Calculated properties

Within rev-vdW-DF2//r2SCAN+rVV10, Si<sub>0.5</sub>Ge<sub>0.5</sub>(100)-(2×1), with one H on each dimer atom, after adsorbing 2.4 HCl per nm² (1.23 nm² cell) (remark: a rebuilt layer, which a real surface needn't reach; one random arrangement of the alloy; r2SCAN+rVV10 missed its lab check on level shifts) is found to have a shift of the vacuum level from the unmodified surface, relative to the potential deep in the slab of 0.32 eV.